## Fr2PoSe4 [Cmcm, #63]
r2SCAN+rVV10 results
E_f: -0.76 eV/atom

## Li6CuFe2O10 [P-1]
r2SCAN+U results
E_f: -1.55 eV/atom

## OsRhS3 [R32, #155]
DFT-r2SCAN results
E_f: -0.42 eV/atom

## Ba3CrS5 [P63/mcm]
r2SCAN+rVV10 results
E_f: -1.90 eV/atom

## CrN2 [Fd-3m, #227], spin-restricted
DFT-r2SCAN results
E_f: 0.17 eV/atom

## LiMg4GaO6 [C2/m]
DFT-HSE06 results
E_f: -2.55 eV/atom

## ScTl2NaF6 [P4/mmm, #123]
DFT-r2SCAN results
E_f: -3.07 eV/atom

## CoFe3Mo4O16 [Cm]
r2SCAN+U results
E_f: -1.82 eV/atom

## BPO4 [P2/c, #13]
DFT-r2SCAN results
E_f: -2.45 eV/atom

## LiZr5Sn3 [P63/mcm]
DFT-PBE results
E_f: -0.46 eV/atom

## CuBiI4 [Imma, #74]
DFT-HSE06 results
E_f: -0.42 eV/atom

## NaNO3 [Cc]
DFT-r2SCAN results
E_f: -0.97 eV/atom
observed: NaNO3 (α): formation enthalpy = -466.5 kJ/mol (298 K)

## LiAlC2O6 [C2/c, #15]
r2SCAN+rVV10 results
E_f: -2.10 eV/atom

## MgFe2O4 [Cmcm]
r2SCAN+U results
E_f: -2.01 eV/atom
observed: MgFe2O4 (Fd-3m): formation enthalpy = -341.4 kcal/mol (298 K)

## alpha-V2Cu3O8
r2SCAN+U results
E_f: -1.64 eV/atom

## YbB6 [Pm-3m, #221]
DFT-r2SCAN results
E_f: -0.49 eV/atom

## FeSbO4 [P21/c, #14]
r2SCAN+rVV10 results
E_f: -1.67 eV/atom

## AuCsAs2 [R-3, #148]
DFT-r2SCAN results
E_f: -0.45 eV/atom

## PbPdCs [F-43m, #216]
DFT-r2SCAN results
E_f: -0.16 eV/atom

## scheelite-type KIO4
DFT-r2SCAN results
E_f: -0.79 eV/atom
observed: formation enthalpy = -0.7956 eV/atom (298 K)

## PdCoLiF6 [Cmmm, #65]
DFT-r2SCAN results
E_f: -2.15 eV/atom

## In3Li7O8 [P-3m1, #164]
DFT-r2SCAN results
E_f: -1.89 eV/atom

## Ni3U5C [Ama2, #40]
DFT-r2SCAN results
E_f: 0.00 eV/atom

## AlCsH2 [Cmcm, #63]
DFT-r2SCAN results
E_f: -0.26 eV/atom